First-principles data

Within GGA-PBEsol, the band of the Si-O stretch of OH bonded to Si (mixed with the bend of OH bonded to Si; motion of the slab's own bonds; the higher in wavenumber of 2 such; 2 modes per cell) at the reacting site before the step O-SiMe3* + AlMe2(OiPr) → O-AlMe(OiPr)* + SiMe4 (earlier: SiMe3(NMe2) binds at O-H and loses NMe2 as HNMe2) on SiO₂(101) (α-cristobalite, 4.9 single silanols/nm²) (supercell cross-section 1.6 nm²) (remark: not checked against measurements) is found to have an IR intensity per cell with the field normal to the surface of 3.4 km/mol.